According to the study of a defect (r2SCAN+rVV10, against HSE06's band edges, with one trapped carrier's self-interaction removed), zinc-site lithium in ordered Mg₀.₈Zn₀.₂Se (R3m, #160) has a ΔEf of the defect at midgap under optimal growth conditions for its formation of 0.14 eV. At the the study of a defect (r2SCAN, against HSE06's band edges) level, interstitial Ni in MgTa2N4 (Cmcm) shows a ΔEf of the defect at midgap under optimal growth conditions for its formation of 1.35 eV and a ΔEf of the interstitial (EF at mid-gap, μ of the pure element) of 1.35 eV.